DFT results

* single Ti adatom at a B-type step on Ti(0001): PBEsol (remark: the same calculation in r2SCAN+rVV10 missed its lab check on barriers; the program warned about an electronic state; functionals disagree on its spin) energy barrier for hops parallel to the step, at its lower edge 0.322 eV
* single Nb adatom at a close-packed step on the Al(100) surface: PBEsol (remark: the same calculation in r2SCAN+rVV10 missed its lab check on barriers; the adatom is metastable, as it's lower once it enters or rearranges the surface; it may sink or react before it hops; functionals disagree on its spin) energy barrier for hops parallel to the step, at its lower edge 0.216 eV, step-descent barrier by hopping, from the upper step edge 1.988 eV, downhill exchange barrier at the step, from the upper edge 0.022 eV